Calculated properties

[rev-vdW-DF2] HF adsorbed on Al/Co-terminated CoAl(110) (remark: this method missed its lab check on binding energies): harmonic free energy of adsorption at 10 Pa (200 °C) = 0.68 eV, harmonic free energy of adsorption at 10 Pa (300 °C) = 0.86 eV, harmonic free energy of adsorption at 10 Pa (400 °C) = 1.05 eV
[rev-vdW-DF2] CH3C(CH2)CH3/RhAl(110) with mixed Al/Rh termination (remark: this method missed its lab check on binding energies): harmonic free energy of adsorption at 10 Pa (200 °C) = 0.38 eV, harmonic free energy of adsorption at 10 Pa (300 °C) = 0.64 eV, harmonic free energy of adsorption at 10 Pa (400 °C) = 0.90 eV
[rev-vdW-DF2] CO/NiSi(111) with mixed Ni/Si termination (remark: this method missed its lab check on binding energies): harmonic free energy of adsorption at 10 Pa (200 °C) = 0.15 eV, harmonic free energy of adsorption at 10 Pa (300 °C) = 0.39 eV, harmonic free energy of adsorption at 10 Pa (400 °C) = 0.62 eV
[rev-vdW-DF2] cyclo[CH(SiI3)CHCHCHCH] adsorbed on Si-terminated NbSi2(10-12) (remark: this method missed its lab check on binding energies): harmonic free energy of adsorption at 10 Pa (200 °C) = 0.02 eV, harmonic free energy of adsorption at 10 Pa (300 °C) = 0.35 eV, harmonic free energy of adsorption at 10 Pa (400 °C) = 0.68 eV
[r2SCAN+rVV10//rev-vdW-DF2] Ru(tmm)(CO)3 adsorbed on Ru(0001), tmm: trimethylenemethane (remark: the same calculation in rev-vdW-DF2 missed its lab check on binding energies; some starts fell apart, so it may be short-lived): harmonic free energy of adsorption at 10 Pa (200 °C) = -2.67 eV, harmonic free energy of adsorption at 10 Pa (300 °C) = -2.37 eV, harmonic free energy of adsorption at 10 Pa (400 °C) = -2.08 eV
[RPBE//rev-vdW-DF2] AlCl adsorbed on Al-terminated Al3Ti(110) (remark: the same calculation in rev-vdW-DF2 missed its lab check on binding energies): harmonic free energy of adsorption at 10 Pa (200 °C) = -0.62 eV, harmonic free energy of adsorption at 10 Pa (300 °C) = -0.39 eV, harmonic free energy of adsorption at 10 Pa (400 °C) = -0.16 eV
[rev-vdW-DF2] CH3CHCHCCH/IrAl(110) with mixed Al/Ir termination (remark: this method missed its lab check on binding energies): harmonic free energy of adsorption at 10 Pa (200 °C) = -1.31 eV, harmonic free energy of adsorption at 10 Pa (300 °C) = -0.99 eV, harmonic free energy of adsorption at 10 Pa (400 °C) = -0.68 eV
[r2SCAN+rVV10//rev-vdW-DF2] HCN/TiN(100) with mixed N/Ti termination (remark: the same calculation in rev-vdW-DF2 missed its lab check on binding energies): harmonic free energy of adsorption at 10 Pa (200 °C) = 0.30 eV, harmonic free energy of adsorption at 10 Pa (300 °C) = 0.54 eV, harmonic free energy of adsorption at 10 Pa (400 °C) = 0.79 eV
[RPBE//rev-vdW-DF2] TaCl5 surface species on an Al3Ta(110) slab with aluminum termination (remark: the same calculation in rev-vdW-DF2 missed its lab check on binding energies): harmonic free energy of adsorption at 10 Pa (200 °C) = 0.45 eV, harmonic free energy of adsorption at 10 Pa (300 °C) = 0.72 eV, harmonic free energy of adsorption at 10 Pa (400 °C) = 0.99 eV
[r2SCAN+rVV10//rev-vdW-DF2] SiH3CH3 surface species on a NiSi2(111) slab with silicon termination (remark: the same calculation in rev-vdW-DF2 missed its lab check on binding energies): harmonic free energy of adsorption at 10 Pa (200 °C) = 0.77 eV, harmonic free energy of adsorption at 10 Pa (300 °C) = 0.98 eV, harmonic free energy of adsorption at 10 Pa (400 °C) = 1.18 eV
[RPBE//rev-vdW-DF2] SiO adsorption on Ru/Si-terminated CsCl-type RuSi(110) (remark: the same calculation in rev-vdW-DF2 missed its lab check on binding energies; a pose that displaces a surface atom is lower): harmonic free energy of adsorption at 10 Pa (200 °C) = -0.46 eV, harmonic free energy of adsorption at 10 Pa (300 °C) = -0.23 eV, harmonic free energy of adsorption at 10 Pa (400 °C) = -0.01 eV
[rev-vdW-DF2] CO(ads) on the mixed Sc–Si termination of ScSi(010) (unit cell edges c < a < b) (remark: this method missed its lab check on binding energies; the program warned about an electronic state): harmonic free energy of adsorption at 10 Pa (200 °C) = -0.49 eV, harmonic free energy of adsorption at 10 Pa (300 °C) = -0.25 eV, harmonic free energy of adsorption at 10 Pa (400 °C) = -0.01 eV
[optB88-vdW//rev-vdW-DF2] AlHI2 adsorbed on the Al-terminated (110) surface of γ-TiAl (remark: the same calculation in rev-vdW-DF2 missed its lab check on binding energies): harmonic free energy of adsorption at 10 Pa (200 °C) = -0.87 eV, harmonic free energy of adsorption at 10 Pa (300 °C) = -0.60 eV, harmonic free energy of adsorption at 10 Pa (400 °C) = -0.32 eV
[rev-vdW-DF2] CO2 adsorbed on Ni-terminated δ-Ni2Si(100) (axes b < a < c) (remark: this method missed its lab check on binding energies): harmonic free energy of adsorption at 10 Pa (200 °C) = 0.71 eV, harmonic free energy of adsorption at 10 Pa (300 °C) = 0.95 eV, harmonic free energy of adsorption at 10 Pa (400 °C) = 1.18 eV
[optB88-vdW//rev-vdW-DF2] WOCl adsorbed on the Si-terminated (112) surface of tetragonal WSi2 (remark: the same calculation in rev-vdW-DF2 missed its lab check on binding energies): harmonic free energy of adsorption at 10 Pa (200 °C) = -4.48 eV, harmonic free energy of adsorption at 10 Pa (300 °C) = -4.19 eV, harmonic free energy of adsorption at 10 Pa (400 °C) = -3.89 eV
[optB88-vdW//rev-vdW-DF2] Mo(111) with adsorbed MoCl5 (remark: the same calculation in rev-vdW-DF2 missed its lab check on binding energies; some starts fell apart, so it may be short-lived): harmonic free energy of adsorption at 10 Pa (200 °C) = -5.40 eV, harmonic free energy of adsorption at 10 Pa (300 °C) = -5.11 eV, harmonic free energy of adsorption at 10 Pa (400 °C) = -4.82 eV
[optB88-vdW//rev-vdW-DF2] Rh(211) with adsorbed CFCOH (remark: the same calculation in rev-vdW-DF2 missed its lab check on binding energies): harmonic free energy of adsorption at 10 Pa (200 °C) = -3.14 eV, harmonic free energy of adsorption at 10 Pa (300 °C) = -2.84 eV, harmonic free energy of adsorption at 10 Pa (400 °C) = -2.55 eV
[optB88-vdW//rev-vdW-DF2] MoO2Cl2 adsorbed on Mo/N-terminated β-Mo2N(001) (remark: the same calculation in rev-vdW-DF2 missed its lab check on binding energies): harmonic free energy of adsorption at 10 Pa (200 °C) = -3.95 eV, harmonic free energy of adsorption at 10 Pa (300 °C) = -3.65 eV, harmonic free energy of adsorption at 10 Pa (400 °C) = -3.35 eV
[optB88-vdW//rev-vdW-DF2] HF/Ti5Si3(0001) with mixed Si/Ti termination (remark: the same calculation in rev-vdW-DF2 missed its lab check on binding energies; the program warned about an electronic state): harmonic free energy of adsorption at 10 Pa (200 °C) = 0.45 eV, harmonic free energy of adsorption at 10 Pa (300 °C) = 0.66 eV, harmonic free energy of adsorption at 10 Pa (400 °C) = 0.87 eV
[rev-vdW-DF2] BH2OC(CH3)(CHC(CH3)(O)) adsorbate on Ir(111) (remark: this method missed its lab check on binding energies; some starts fell apart, so it may be short-lived): harmonic free energy of adsorption at 10 Pa (200 °C) = -0.72 eV, harmonic free energy of adsorption at 10 Pa (300 °C) = -0.42 eV, harmonic free energy of adsorption at 10 Pa (400 °C) = -0.12 eV
[r2SCAN+rVV10//rev-vdW-DF2] CH3(ads) on the mixed Si–Ti termination of C54-TiSi2(131) (unit cell edges a < b < c) (remark: the same calculation in rev-vdW-DF2 missed its lab check on binding energies): harmonic free energy of adsorption at 10 Pa (200 °C) = -0.98 eV, harmonic free energy of adsorption at 10 Pa (300 °C) = -0.74 eV, harmonic free energy of adsorption at 10 Pa (400 °C) = -0.50 eV
[r2SCAN+rVV10//rev-vdW-DF2] MoOI4 on (110)-oriented tetragonal MoSi2 with a mixed Mo/Si terminating layer (remark: the same calculation in rev-vdW-DF2 missed its lab check on binding energies): harmonic free energy of adsorption at 10 Pa (200 °C) = -5.26 eV, harmonic free energy of adsorption at 10 Pa (300 °C) = -4.95 eV, harmonic free energy of adsorption at 10 Pa (400 °C) = -4.64 eV
[optB88-vdW//rev-vdW-DF2] Cu(111) with adsorbed CHCCHO (remark: the same calculation in rev-vdW-DF2 missed its lab check on binding energies): harmonic free energy of adsorption at 10 Pa (200 °C) = -0.28 eV, harmonic free energy of adsorption at 10 Pa (300 °C) = 0.00 eV, harmonic free energy of adsorption at 10 Pa (400 °C) = 0.28 eV
[r2SCAN+rVV10//rev-vdW-DF2] CH3F adsorbed on Si-terminated TaSi2(10-12) (remark: the same calculation in rev-vdW-DF2 missed its lab check on binding energies): harmonic free energy of adsorption at 10 Pa (200 °C) = 0.72 eV, harmonic free energy of adsorption at 10 Pa (300 °C) = 0.91 eV, harmonic free energy of adsorption at 10 Pa (400 °C) = 1.09 eV